First-principles data

formula; space group; method; bulk modulus K [GPa]
Tl₄AgNb₃O₁₄; R3̄m; r2SCAN; 153